Computed values

At the DFT-PBEsol level, HfNb₄C₂N₃ (R3m) (at a pressure of 8 GPa) shows a lattice parameter a of 3.107 angstrom, a c lattice constant of 38.20 angstrom, a crystal density of 9.612 g/cm3, a mean nearest-neighbour (NN) spacing of 2.184 angstrom, a shortest N nearest-neighbour distance of 2.166 angstrom and a largest N–ligand distance in the first coordination shell of 2.236 angstrom.